Computed values

aminated (001) surface of monoclinic HfO2 with 3.8 bridging NH2 and 3.8 bridging OH groups per nm², F atom (in F5Mo; bonded to Mo; F-Mo 1.87 Å) of reacted MoF6 (split into F5Mo (on O) and F (on Hf)), coverage 0.95 per nm²
functional: r2SCAN+rVV10
remark: the surface is metastable, as it has a lower form; other products may be lower
z − z(top heavy atom of the adsorbate-free surface): 4.1 Å

interstitial O in amorphous In-Ga oxide (In:Ga = 2:1), at a site where it rests at charge 0 as a peroxide ion, with O bonded to Ga at 2.07 Å, In at 2.31 Å, In at 2.55 Å, and O bonded to In at 2.14 Å, In at 2.19 Å
functional: r2SCAN meta-GGA
remark: a learned potential made the glass; not checked against measurements, and a related check on crystals missed; one site in one model
transition level ε(0/2-) measured from the VBM: 0.74 eV